Simulation summary

With r²SCAN, we obtain for antifluorite Rh2As a density of 10.11 g/cm³, an energy above competing phases of -116 meV/atom, a cohesive energy of 5.11 eV/atom and a states at Fermi level of 0.34 per eV per atom.

With r²SCAN, we obtain for SnF2 [P42/mnm] a density of 4.56 g/cm³, an energy above competing phases of 190 meV/atom and a cohesive energy of 3.88 eV/atom. When SnF2 (C2/c) is measured, the cohesive energy is 3.81 eV per atom (heats of formation). When SnF2 (monoclinic, C2/c) is measured, the density is 4.87 g/cm³ (single crystal).

With r²SCAN, we obtain for ZrVO3(PO4) [P21/c] a density of 2.53 g/cm³, an energy above competing phases of 16 meV/atom and a cohesive energy of 6.23 eV/atom.

Calculations on KCuAu2S2 [P21/m] with r²SCAN yield a density of 6.06 g/cm³, an energy above competing phases of 20 meV/atom and a cohesive energy of 3.45 eV/atom.

Calculations on inverse perovskite Ti3InN with r²SCAN+rVV10 yield a density of 6.18 g/cm³, an energy above competing phases of 27 meV/atom, a cohesive energy of 5.45 eV/atom and a states at Fermi level of 0.45 per eV per atom. In experiments on it, the density is 6.15 g/cm³ (cubic, X-ray density).

Calculations on TaNiH3 [Cmcm] with r²SCAN yield a density of 11.43 g/cm³, a cohesive energy of 4.04 eV/atom and a states at Fermi level of 0.246 per eV per atom.

With r²SCAN+rVV10, we obtain for Li7CBr3 [P6/mmm] a density of 2.33 g/cm³, an energy above competing phases of 356 meV/atom and a cohesive energy of 2.75 eV/atom.

Calculations on ScCuZnAl [F-43m] with r²SCAN yield a density of 5.47 g/cm³, an energy above competing phases of 18 meV/atom, a cohesive energy of 3.65 eV/atom and a states at Fermi level of 0.28 per eV per atom.

Calculations on Yb2InSn2 [Cmmm] with r²SCAN yield a density of 9.00 g/cm³, an energy above competing phases of 16 meV/atom, a cohesive energy of 3.21 eV/atom and a states at Fermi level of 0.56 per eV per atom.

Calculations on Sc2IrAu [Fm-3m] with r²SCAN yield a density of 11.09 g/cm³, an energy above competing phases of 60 meV/atom, a cohesive energy of 5.58 eV/atom and a states at Fermi level of 0.54 per eV per atom.

Calculations on CaBe2Zn2P3 [R-3m] with r²SCAN yield a density of 3.49 g/cm³, a cohesive energy of 3.30 eV/atom and a states at Fermi level of 0.343 per eV per atom.

Calculations on K3SnS3 [C2/m] with r²SCAN+rVV10 yield a density of 2.61 g/cm³, an energy above competing phases of 17 meV/atom and a cohesive energy of 3.41 eV/atom.

Calculations on CsTeF5 [P1] with r²SCAN yield a density of 4.31 g/cm³, an energy above competing phases of 19 meV/atom and a cohesive energy of 3.62 eV/atom. In experiments on CsTeF5 (orthorhombic, Pnma), the density is 4.12 g/cm³ (single crystal, measured density).

With r²SCAN, we obtain for ordered Na0.5Li2.5Sn [R3m] a density of 3.07 g/cm³, an energy above competing phases of 73 meV/atom, a cohesive energy of 2.26 eV/atom and a states at Fermi level of 0.30 per eV per atom.

With r²SCAN, we obtain for KGeSiH [Pmn21] a density of 2.75 g/cm³ and a cohesive energy of 3.11 eV/atom.

With r²SCAN, we obtain for LuZr3Ni2 [Cmmm] a density of 8.23 g/cm³, an energy above competing phases of 66 meV/atom, a cohesive energy of 5.38 eV/atom and a states at Fermi level of 0.91 per eV per atom.